Relaxed structures from a DFT study of a regular Si atom (as a self-trapping site) near the interface of HfO2/nitrided SiO2 on Si(001)

They can include metastable forms and reference structures, such as a clean host or a free molecule. Learned potentials proposed many of the starting structures, and made any amorphous part.

A periodic cell (H4Hf33N8O122Si124, charge -1, net moment 1 μB), relaxed in r2SCAN:
291
Lattice="10.8885 0 0 0 10.8885 0 0.129 1.8907 38.3862" pbc="T T T"
O 0.227 6.115 0.017
O 2.233 8.257 0.038
Si 6.52 1.25 0.288
Si 1.669 2.224 0.258
Si 7.018 7.463 0.325
Si 9.154 9.769 0.331
Si 9.957 4.984 0.356
Si 4.705 10.558 0.413
Si 3.85 4.437 0.507
Si 1.224 7.176 0.798
Si 2.817 0.567 1.524
Si 5.542 3.144 1.506
Si 0.059 3.266 1.641
Si 8.235 5.958 1.647
Si 5.479 8.689 1.641
Si 8.12 0.417 1.774
Si 10.769 8.75 1.769
Si 2.727 5.869 1.974
Si 6.855 4.544 2.932
Si 1.412 10.11 2.941
Si 4.123 1.889 2.993
Si 9.556 1.873 2.969
Si 9.47 7.335 3.124
Si 4.141 7.355 3.074
Si 6.797 9.949 3.144
Si 1.325 4.51 3.209
Si 0.06 0.546 4.351
Si 5.427 0.498 4.395
Si 8.196 3.224 4.354
Si 5.526 5.944 4.357
Si 2.73 8.724 4.368
Si 2.776 3.185 4.455
Si 10.861 5.959 4.457
Si 8.155 8.653 4.513
Si 6.823 1.863 5.719
Si 4.139 4.604 5.736
Si 1.387 7.339 5.741
Si 9.579 10.059 5.734
Si 1.392 1.847 5.801
Si 9.513 4.578 5.789
Si 6.819 7.277 5.83
Si 4.077 10.049 5.781
Si 8.194 0.517 7.082
Si 0.023 3.233 7.135
Si 5.48 3.227 7.098
Si 2.765 5.967 7.084
Si 5.444 8.676 7.138
Si 10.908 8.684 7.105
Si 2.735 0.494 7.17
Si 8.188 5.934 7.178
Si 4.111 1.892 8.491
Si 9.523 1.864 8.474
Si 1.407 4.617 8.467
Si 6.804 4.579 8.493
Si 4.099 7.303 8.489
Si 9.587 7.309 8.503
Si 1.356 10.015 8.492
Si 6.844 10.052 8.472
Si 5.485 0.538 9.845
Si 10.886 0.504 9.824
Si 8.185 3.25 9.831
Si 2.698 8.629 9.822
Si 8.194 8.663 9.83
Si 2.756 3.273 9.853
Si 5.449 5.931 9.855
Si 0.089 5.964 9.881
Si 1.342 1.909 11.15
Si 4.062 10.009 11.094
Si 6.809 1.965 11.222
Si 9.584 4.579 11.182
Si 6.851 7.268 11.183
Si 9.573 9.997 11.193
Si 4.08 4.638 11.283
Si 1.465 7.278 11.316
Si 5.361 8.585 12.425
Si 2.709 11.401 12.408
Si 8.208 11.439 12.438
Si 10.918 3.251 12.593
Si 8.268 5.935 12.56
Si 0.064 8.644 12.597
Si 5.45 3.336 12.659
Si 2.828 5.964 12.811
Si 6.704 10.085 13.536
Si 3.973 1.889 13.806
Si 9.536 1.811 13.886
Si 1.438 10.057 13.857
Si 6.871 4.712 14.044
Si 9.634 7.279 13.992
Si 1.359 4.581 14.101
Si 4.303 7.335 14.19
Si 7.821 8.51 14.723
Si 5.201 11.186 14.932
Si 8.363 3.343 15.209
Si 3.029 9.019 15.232
Si 0.206 11.521 15.203
Si 2.414 2.848 15.296
Si 6.485 6.72 15.349
Si 10.592 5.614 15.496
O 9.506 4.422 15.564
O 4.163 10.137 15.628
O 1.272 1.745 15.78
H 7.979 9.165 16.026
O 5.991 1.054 16.099
O 10.364 10.705 16.413
H 3.11 3.336 16.507
O 7.865 2.751 16.643
O 2.269 8.61 16.613
O 7.268 6.725 16.875
O 10.775 5.867 17.106
Si 7.01 1.512 17.238
O 7.987 11.157 17.548
Si 9.403 10.38 17.669
O 2.267 6.295 17.777
O 4.452 7.814 17.806
O 9.236 8.745 17.794
Si 2.818 7.8 17.926
Si 7.968 7.728 18.014
O 6.064 2.007 18.441
Si 0.875 5.701 18.397
O 6.801 8.756 18.445
O 4.226 3.949 18.837
O 1.425 4.174 18.761
O 10.09 11.021 18.987
Si 5.41 8.228 19.055
Si 5.649 3.302 19.303
O 8.285 6.735 19.29
N 2.387 8.351 19.435
Si 2.811 4.233 19.636
N 6.902 4.342 19.575
O 0.266 6.409 19.725
O 2.715 11.095 19.832
O 5.723 6.889 19.924
O 4.814 9.431 19.936
Si 7.026 5.929 20.072
Si 3.21 9.596 20.212
O 8.392 1.908 20.291
Si 9.592 11.764 20.33
O 2.814 5.562 20.517
O 2.855 2.919 20.667
O 0.091 1.703 20.884
O 5.483 2.692 20.907
O 9.795 4.239 21.096
Hf 1.817 7.286 21.205
O 9.425 10.601 21.424
Hf 7.756 3.544 21.452
Hf 9.756 6.345 21.532
O 10.785 8.265 21.602
Hf 1.935 11.532 21.594
Si 4.084 2.777 21.737
N 7.584 5.709 21.673
N 2.685 9.45 21.846
Si 10.62 3.043 21.866
O 8.346 8.224 21.963
Si 9.599 9.21 22.193
O 0.667 5.885 22.3
O 3.602 1.411 22.484
O 1.095 3.332 22.611
O 9.347 2.504 22.718
O 4.095 3.992 22.798
O 2.998 6.755 22.85
O 5.481 8.182 23.015
Hf 7.113 7.169 23.259
O 7.024 3.408 23.379
Hf 2.172 4.944 23.437
O 1.361 11.314 23.502
O 9.246 6.35 23.647
Hf 3.65 8.555 23.674
O 9.71 9.596 23.763
O 1.465 8.392 24.297
Hf 8.383 2.294 24.541
Hf 3.081 1.288 24.597
O 4.953 2.115 24.616
Hf 5.373 4.132 24.561
O 7.122 11.57 24.734
O 6.396 5.897 24.751
O 2.058 3.04 25.03
O 1.099 5.671 24.974
O 7.498 8.312 25.048
Hf 0.571 10.011 24.966
O 3.602 10.289 25.022
O 3.63 4.935 25.129
O 9.832 11.834 25.096
O 9.93 3.666 25.169
Hf 9.954 5.652 25.346
Hf 8.317 10.108 25.374
O 3.763 7.641 25.471
Hf 0.353 2.323 26.003
Hf 1.963 7.253 26.003
O 1.506 11.526 26.012
O 9.958 9.465 26.306
O 7.707 2.603 26.404
Hf 5.78 1.431 26.476
Hf 6.91 6.878 26.547
O 5.353 3.617 26.6
O 8.495 5.764 26.622
O 3.662 1.645 26.7
O 1.458 9.09 26.74
Hf 3.239 3.823 26.859
O 10.889 6.697 27.029
Hf 3.05 10.432 27.235
O 5.564 8.205 27.335
O 7.684 10.905 27.269
O 10.227 1.861 27.641
O 1.399 3.329 27.578
O 2.655 5.964 27.614
O 5.088 10.659 27.576
O 5.865 5.783 27.923
O 8.07 8.212 27.992
Hf 10.064 8.46 28.008
Hf 8.292 1.865 28.261
O 6.209 1.984 28.415
Hf 6.554 9.567 28.544
Hf 4.388 7.178 28.632
O 3.085 8.795 28.634
O 1.909 11.232 28.685
O 3.915 3.859 28.825
Hf 5.973 3.945 28.837
Hf 0.914 5.716 28.842
Hf 0.689 2.066 29.281
O 7.947 3.599 29.332
O 0.552 7.653 29.346
O 10.271 9.974 29.277
O 10.711 4.106 29.487
O 5.606 8.325 29.848
Hf 1.508 9.605 29.933
O 9.454 1.626 29.965
O 2.097 5.682 30.334
O 4.694 6.043 30.327
O 7.345 10.442 30.3
O 2.134 2.837 30.577
Hf 3.449 4.382 30.807
O 5.521 3.57 30.905
O 0.831 11.555 30.932
Hf 9.413 3.557 30.976
O 8.868 5.493 31.185
O 3.003 9.745 31.174
Hf 9.702 10.891 31.203
Hf 5.503 7.449 31.731
O 0.172 9.258 31.655
Si 6.684 10.635 31.871
N 5.53 11.927 32.06
Si 6.021 2.639 32.163
Hf 1.154 2.284 32.306
O 7.689 2.744 32.335
O 0.185 4.135 32.371
N 5.697 9.359 32.414
Si 8.496 6.331 32.501
O 9.122 7.855 32.52
N 10.062 1.756 32.563
O 6.916 6.458 32.639
O 0.583 6.68 32.644
Hf 3.975 10.455 32.637
Si 10.71 8.12 32.728
N 8.152 10.945 32.681
O 3.07 3.896 32.826
O 4.017 6.918 32.892
Si 8.559 12.463 33.284
Si 10.905 5.361 33.406
O 5.54 3.394 33.523
O 2.581 12.036 33.453
O 9.314 5.585 33.721
O 2.927 9.482 34.034
Si 4.114 3.869 34.085
O 0.308 8.653 34.18
Si 3.974 6.777 34.488
O 0.732 5.034 34.831
Si 1.813 8.605 34.779
O 8.272 1.869 34.884
O 0.991 2.478 34.874
O 4.264 5.244 34.894
Si 2.457 1.729 34.972
O 2.481 7.144 35.003
O 3.612 2.813 35.216
O 5.132 7.682 35.221
Si 0.431 3.757 35.77
O 9.729 3.706 36.005
O 2.503 11.636 36.221
Si 8.671 2.518 36.318
O 1.61 9.206 36.26
Si 5.136 8.339 36.688
O 4.255 9.7 36.664
Si 2.727 10.18 36.86
O 7.381 3.091 37.158
O 1.196 3.694 37.183
O 6.586 8.723 37.3
O 9.545 12.393 37.272
H 9.577 6.36 37.445
H 4.585 12.108 37.384
O 4.471 7.251 37.668
O 2.904 5.26 38.285
O 8.247 10.477 38.281
